Calculations on the reaction B-O-H* + InMe3 → B-O-InMe2* + CH4 (next cycle's ligand exchange; following O-H* + BCl3 → O-BCl2* + HCl and then O-BCl2* + H2O → O-BCl(OH)* + HCl and then O-BCl(OH)* + H2O → O-B(OH)2* + HCl; the grafted B is bonded to one O of the surface) on α-cristobalite SiO₂(101) with a single-silanol density of 4.9 nm⁻² (1.63 nm² cell) with transition-state theory on rev-vdW-DF2//r2SCAN+rVV10 (remark: r2SCAN+rVV10 missed its lab check on barriers) yield a log10 of the rate constant (s⁻¹) for reaction from the adsorbed state at 300 °C of 8.4 and a log10 of the rate constant (s⁻¹) for reaction from the adsorbed state at 400 °C of 9.0.